First-principles data

Q: What does PBE0-D3(BJ)//ωB97X-D3(BJ) give for the gas-phase ion-pair formation e⁻ + MoCp(allyl)(CO)2 → Mo(allyl)(CO)2⁺ + Cp⁻ + e⁻ (remark: not checked against measurements)?
A: The E_th (thermochemical, 0 K) is 9.73 eV.